Task: estimate the diffusion Monte Carlo on cohesion (with LDA's fixed nodes, against r²SCAN+rVV10) result for boron subarsenide (space group Cmce, orthorhombic).
Answer: DMC correction to the cohesive energy -0.25 eV/atom

Task: estimate the r²SCAN+rVV10 result for Y3RuSb6 (space group R-3m).
Answer: density 6.64 g/cm³, ΔE vs. competing phases 263 meV/atom, cohesive energy (E_coh) 4.32 eV/atom and DOS at the Fermi level 0.55 per eV per atom

Q: What does HSE06 hybrid DFT give for ScNiCaO4 (space group P21/c, monoclinic)?
A: The theoretical electronic band gap is 2.83 eV.

Task: estimate the r²SCAN+U result for V3Cu2O6 (space group P-1, triclinic).
Answer: stabilization energy of the most stable spin configuration found, collinear or not, relative to the trial's own configuration 0.0 meV per magnetic atom, non-collinear energy gain ΔE at fixed cell and atomic positions 0.0 meV per magnetic atom, noncollinear (NCL) energy gain ΔE vs. the lowest collinear (CL) state 0.0 meV per magnetic atom, E(lowest coplanar or collinear) − E(noncoplanar) 0.0 meV per magnetic atom, energy of the FM state above the lowest magnetic order (collinear or noncollinear) 11 meV per magnetic atom and net magnetization after relaxing the spin orientations 0.00 T

Q: What does r2SCAN meta-GGA give for Sr2WO4S (space group Pna21)?
A: The theoretical electronic band gap is 2.14 eV.

Q: What does r2SCAN meta-GGA give for LuWN3 (space group Pnma)?
A: The density is 11.62 g/cm³, the cohesive energy (E_coh) is 6.46 eV/atom and the DOS at the Fermi level is 0.002 per eV per atom.

Task: estimate the r2SCAN meta-GGA result for CaSr4Si2 (space group Pbam, orthorhombic).
Answer: theoretical electronic band gap 0.00 eV

Q: What does r²SCAN+U give for Zn7Fe22O40 (space group P1)?
A: The formation enthalpy is -1.68 eV/atom.

Q: What does r²SCAN+rVV10 give for LiAl(SO3)2·10H2O (space group P1, triclinic)?
A: The density is 2.01 g/cm³ and the cohesive energy (E_coh) is 3.88 eV/atom.

Task: estimate the r²SCAN+rVV10 result for the Cs3Sb2Br6Cl3 (01-11) surface (space group P-3m1, trigonal).
Answer: surface energy per unit area 0.19 J/m²

Task: estimate the PBEsol+DMFT at 600 K with a fixed double counting result for Fe2Ti5SiC5 (space group P4/mmm, tetragonal) (double counting: fixed, bands: pbesol, kelvin: 600).
Answer: magnetic-ion contribution to the states at the poorer edge of the DMFT gap (0 if there is no gap or a wide band sets it) 0.00 %

Task: estimate the Boltzmann equation in r²SCAN+U result for CdCuO2 (space group C2/m, monoclinic) (temperature: 300) (remark: without scattering by spins).
Answer: average lattice thermal conductivity at 300 K from the Boltzmann transport equation with r2SCAN+U 12.11 W/mK, lattice thermal conductivity along the least conductive direction at 300 K (BTE, r2SCAN+U) 8.83 W/mK and lattice thermal conductivity anisotropy κ_max/κ_min at 300 K (r2SCAN+U, BTE) 1.86

Task: estimate the derived from diffusion Monte Carlo on cohesion (with LDA's fixed nodes) and from the RPA on formation and cohesion (on r²SCAN's orbitals) result for BeB12N2 (space group R-3m, rhombohedral).
Answer: amount by which the random phase approximation underestimates the cohesive energy 0.38 eV/atom

Task: estimate the r2SCAN meta-GGA result for Ta13Ge2 (space group Pnnm, orthorhombic) (non-spin-polarized).
Answer: formation enthalpy -0.14 eV/atom

Q: What does r2SCAN meta-GGA give for Y8Si (space group C2/m)?
A: The density is 4.36 g/cm³, the ΔE vs. competing phases is 56 meV/atom, the cohesive energy (E_coh) is 4.36 eV/atom and the DOS at the Fermi level is 0.81 per eV per atom.

Task: estimate the r2SCAN meta-GGA result for Na2RuSbO6 (space group R-3).
Answer: volume 12.6 A^3/atom

Task: estimate the r2SCAN meta-GGA result for V2Sc2O7 (space group Fd-3m, cubic).
Answer: net spin moment 0.18 μB/atom

Q: What does r²SCAN+rVV10 give for InBiTe2 (space group R-3m, rhombohedral)?
A: The rigidity modulus is 24 GPa and the Young's modulus (Y) is 60 GPa.

Q: What does r2SCAN meta-GGA give for the (01-11) surface of Nb6Mn6ZnGaSi4 (space group P3)?
A: The surface energy per unit area is 2.17 J/m².

Task: estimate the r2SCAN meta-GGA result for Fe3Ta (space group P4/mmm, tetragonal).
Answer: density 11.07 g/cm³, ΔE vs. competing phases 59 meV/atom, cohesive energy (E_coh) 5.49 eV/atom and DOS at the Fermi level 0.54 per eV per atom

Task: estimate the r²SCAN+rVV10 result for HgCs2S2 (space group C2/m, monoclinic).
Answer: density 4.80 g/cm³ and cohesive energy (E_coh) 2.71 eV/atom

Task: estimate the r2SCAN meta-GGA result for WZn3O6 (space group Pna21, orthorhombic).
Answer: net spin moment 0.00 μB/atom

Q: What does r2SCAN meta-GGA give for the chlorocyanogen (010) surface (space group Pmmn, orthorhombic)?
A: The surface energy per unit area is 0.04 J/m².

Q: What does r2SCAN meta-GGA give for MoW2N6 (space group Cmcm, orthorhombic)?
A: The net spin moment is 0.00 μB/atom.